r²SCAN run on La2Pt4Al3 (Cmce) finished: optical dielectric constant (real part, 633 nm) = -2.0, ε″(633 nm) = 17